Calculated properties

Q: What does ωB97X-D3(BJ) give for gaseous NbCl4(OtBu) (name: (tert-butoxo)tetrachloroniobium)?
A: The Hirshfeld atomic charge of Nb is 0.80 e, the lowest Cl Hirshfeld atomic charge is -0.23 e, the most positive Hirshfeld charge on a single Cl atom is -0.19 e and the total Hirshfeld charge of the OC(CH₃)₃ fragment is 0.04 e.